Ga8La3 [#71] by r2SCAN => mean interband ε2 from 800 to 2500 nm 37